- monoclinic HfO2, La_{Hf} defect, charge +2, spin 3/2, about C1 symmetry: DFT-HSE06 (remark: a lower, rearranged state exists) net spin on all the Hf atoms -0.10 electrons, net spin on all the La atoms 0.04 electrons, net spin on all the O atoms 3.06 electrons